PBEsol on HSE06 geometries predicts that the Ti-Si pair (Ti_Al–Si_Al) in aluminum nitride (AlN) (charge 0, spin 1, about C1 symmetry, nucleus: Ti with 4 N at 2.06 to 2.18 Å, part of the defect and with the most spin) (remark: not checked against measurements) has a nuclear quadrupole coupling constant C_Q of ⁴⁷Ti of -10.6 MHz.

DD-PBE0 on HSE06 geometries predicts that a Mn dopant on a Ti site (Mn_Ti) in tetragonal strontium titanate (charge -1, spin 2, about C1 symmetry, nucleus: Ti with 6 O at 1.80 to 2.05 Å, 3.89 Å from the atom with the most spin) (remark: not checked against measurements; some of the distortion may be the host's own) has a nuclear quadrupole coupling constant C_Q of ⁴⁷Ti of -21.3 MHz.

DD-PBE0 on HSE06 geometries gives a Pd dopant on a Ti site (Pd_Ti) in rutile titanium dioxide (charge +1, spin 1/2, about C1 symmetry, nucleus: Ti with 6 O at 1.82 to 2.19 Å, 2.19 Å from the atom with the most spin) (remark: not checked against measurements; a lower, rearranged state exists) a nuclear quadrupole coupling constant C_Q of ⁴⁷Ti of -17.8 MHz.

DD-PBE0 on HSE06 geometries predicts that the Ti-N pair (Ti_Mg–N_O) in magnesium oxide (MgO) (charge 0, spin 1/2, about C4v symmetry, nucleus: Ti with 1 N at 1.89 Å and 5 O at 2.13 to 2.20 Å, part of the defect and with the most spin) (remark: not checked against measurements) has a nuclear quadrupole coupling constant C_Q of ⁴⁷Ti of 7.25 MHz.

hybrid DFT (HSE06) predicts that the Ti-Si pair (Ti_Si–Si_C) in 4H-silicon carbide (space group P63mc, #186) (4H polytype, charge -1, spin 1/2, on the quasi-cubic site of C and the quasi-cubic site of Si, about Cs symmetry, nucleus: Ti with 4 C at 1.98 to 2.36 Å and 3 Si at 2.35 to 2.64 Å, part of the defect and with the most spin) (remark: not checked against measurements) has a nuclear quadrupole coupling constant C_Q of ⁴⁷Ti of -12.9 MHz and a nuclear quadrupole coupling asymmetry η of 0.55.

PBEsol on HSE06 geometries predicts that the Ti-P pair (Ti_Hf–P_Si) in zircon-type hafnium silicate (charge -3, spin 1, about C1 symmetry, nucleus: Ti with 7 O at 2.10 to 2.44 Å, part of the defect and with the most spin) (remark: not checked against measurements) has a nuclear quadrupole coupling constant C_Q of ⁴⁷Ti of 45.7 MHz.

hybrid DFT (HSE06) predicts that the Ti-C pair (Ti_Hf–C_O) in hafnium oxide (HfO2) (space group Pca21, #29) (charge +1, spin 1/2, on the O site with 3 Hf at a mean 2.10 Å, about C1 symmetry, nucleus: Ti with 6 O at 1.92 to 2.20 Å and 1 C at 1.94 Å, part of the defect, 1.94 Å from the atom with the most spin) (remark: not checked against measurements; this charge is never the stable one; the electron may be partly the host's own) has a nuclear quadrupole coupling constant C_Q of ⁴⁷Ti of -55.4 MHz and a nuclear quadrupole coupling asymmetry η of 0.56.

PBEsol on HSE06 geometries gives the Ti-Ca pair (Ti_Ga–Ca_Ga) in monoclinic gallium oxide (charge +1, spin 1/2, on the Ga site with 6 O at a mean 2.00 Å and the Ga site with 6 O at a mean 2.00 Å, about C1 symmetry, nucleus: Ti with 6 O at 1.81 to 2.11 Å, part of the defect, 5.12 Å from the atom with the most spin) (remark: not checked against measurements) a nuclear quadrupole coupling constant C_Q of ⁴⁷Ti of 13.1 MHz.